1. the reaction SiI2N(C(CH3)(NCH3))(CH3)* → Me-amd* + SiI2* on Ni-terminated δ-Ni2Si(100) (axes b < a < c), Me-amd: N,N'-dimethylacetamidinate: r²SCAN+rVV10//rev-vdW-DF2 (remark: the same calculation in rev-vdW-DF2 missed its lab check; the barrier may be too low, as DFT didn't follow the whole path) energy barrier for the surface reaction from the adsorbed initial state 0.26 eV
2. TaN(10$\bar{1}$1) surface reaction CH$_3$C(C)CH* → CH$_2$C(C)CH* + H* (ε phase, N-terminated slab): rev-vdW-DF2 (remark: this method missed its lab check) energy barrier for the surface reaction from the adsorbed initial state 1.21 eV
3. the reaction H2* → 2 H* on Mo(111): rev-vdW-DF2 (remark: this method missed its lab check) energy barrier for the surface reaction from the adsorbed initial state 0.10 eV, apparent activation energy relative to the gas-phase reactant -0.12 eV
4. reaction (MeCp)* → cyclo[C(CH2)CHCHCHCH]* + H* on Rh(211): optB88-vdW//rev-vdW-DF2 (remark: the same calculation in rev-vdW-DF2 missed its lab check) energy barrier for the surface reaction from the adsorbed initial state 0.50 eV
5. reaction Cu(P(CH3)3)(acac)* → Cu(P(CH3)3)* + acac* on Cu(111), acac: acetylacetonate: rev-vdW-DF2 (remark: this method missed its lab check) energy barrier for the surface reaction from the adsorbed initial state 0.37 eV, apparent activation energy relative to the gas-phase reactant -1.43 eV
6. SiH$_2$Cl* → SiHCl* + H* on the Si-terminated NiSi$_2$(111) surface: rev-vdW-DF2 (remark: this method missed its lab check) energy barrier for the surface reaction from the adsorbed initial state 0.72 eV
7. CH$_2$CHCHC* → CHCHCHC* + H* on Al/Rh-terminated RhAl(110): r²SCAN+rVV10//rev-vdW-DF2 (remark: the same calculation in rev-vdW-DF2 missed its lab check) energy barrier for the surface reaction from the adsorbed initial state 0.79 eV
8. reaction cyclo[C(CHC)CHCHCHCH]* → CHCHCHC(CH)CHC* on Ru(0001) precovered with 3.9 O per nm², slab cell with a surface area of 1.02 nm²: r²SCAN+rVV10//rev-vdW-DF2 (remark: the same calculation in rev-vdW-DF2 missed its lab check on clean surfaces' barriers; the layer rearranges into a higher form than its reference, and a lower one may exist) energy barrier for the surface reaction from the adsorbed initial state 1.17 eV, reverse activation barrier from the adsorbed product 0.52 eV